First-principles data

compound	space group	method	formation energy [eV atom⁻¹]
Sr₂Zr₇O₁₆	R3̄, no. 148	r2SCAN	-3.70
LaErPt₄	F4̄3m, no. 216	PBEsol	-1.08
ordered ScHf₀.₅Ti₀.₅Ir₂	Pm, no. 6	r2SCAN	-1.03
ScTi₅N₃	C2/m, no. 12	r2SCAN	-1.42
KGaS₂	I4̄2d, no. 122	r²SCAN+rVV10	-1.20
Sc₃O	R3̄m, no. 166	r2SCAN	-1.52
YWO₄	P1̄, no. 2	r2SCAN	-2.92
YPd₄AuHg	Cmmm, no. 65	r2SCAN	-0.55